{"compound": "monoclinic ZrO2", "space_group": "P21/c", "system": "Cl on O's site next to Y on Zr's site, charge +1, spin 1/2, on the O site with 3 Zr at a mean 2.09 Å, about C1 symmetry, nucleus: Zr with 7 O at 2.04 to 2.28 Å, 2.21 Å from the atom with the most spin", "method": "HSE06", "remark": "this charge is never the stable one", "⁹¹Zr quadrupole coupling constant CQ [MHz]": 22.8, "electric field gradient asymmetry parameter": 0.30, "integrated spin magnetization in the atom's Voronoi volume [electrons]": -0.012, "local s-channel spin population (PAW-sphere projection) [electrons]": -0.001, "net p-electron spin within the atom's projector augmented-wave sphere [electrons]": -0.001, "atomic d spin population ρd (PAW sphere) [electrons]": -0.009}